First-principles data

Crystal; Symmetry; Functional; Result
NaNiTc2O6; C2/m, monoclinic; r²SCAN+U; "theoretical density 4.79 g/cm^3; energy above the lowest-energy combination of other phases 115 meV/atom"
Rb2Au3Tl; Pmma, orthorhombic; PBE; "theoretical density 8.56 g/cm^3; energy above the lowest-energy combination of other phases -24 meV/atom; atomisation energy per atom 2.40 eV atom⁻¹; density of states at the Fermi level 0.11 per eV per atom"
Gd11CuSiS15; P1, triclinic; r2SCAN; "theoretical density 6.34 g/cm^3; energy above the lowest-energy combination of other phases 94 meV/atom; atomisation energy per atom 5.57 eV atom⁻¹"
MnInOsO6; P-42_1m, tetragonal; r2SCAN; magnetic moment 0.00 μB/atom